r2SCAN+rVV10//rev-vdW-DF2 gives the reaction HfH(cyclo[CCHCHCHCH])Cp(NH)Cl* → HfH(cyclo[CCHCHCHCH])Cp(NH)* + Cl* on Hf/N-terminated HfN(100) (remark: this method puts whole depositions too far uphill) a reaction energy (each species adsorbed separately) of -0.12 eV.

TASK predicts that C on Ga's site near the interface of Si3N4 on the polar faces of GaN (0.5 Å into the GaN from interface 1, the Ga face, (0001), of GaN against Si3N4) (remark: one site in one model; a metastable level in HSE06; the same calculation in HSE06 missed its lab check) has a transition level above valence band of GaN (+1/0) of 2.75 eV.

DFT (r2SCAN) gives Ni solute at a symmetric Σ11 (332)/[1-10] tilt boundary in BCC Mo (1.07 solute atoms per nm²) (remark: this method missed its lab check) a segregation energy from its most stable site in bulk Mo (negative if bound) (most stable site) of -1.54 eV.

DFT (r2SCAN) gives an O atom (bonded to 2 In and 2 Zn; 3.35 Å from the defect) at an O vacancy (charge 0; the missing O was bonded to 2 In and 2 Zn; nearest metals In at 1.2 Å, Zn at 2.0 Å, In at 2.5 Å, Zn at 2.7 Å and Zn at 3.6 Å) in a-In-Zn-O (cation ratio In:Zn = 1:5) (remark: not checked against measurements; a learned potential made the glass; with the core hole its sign may differ) an initial-state O 1s binding-energy shift (relative to its element's mean in the defect-free film) of 0.31 eV and an initial-state O 1s binding-energy shift (relative to the same atom without the defect) of 0.15 eV.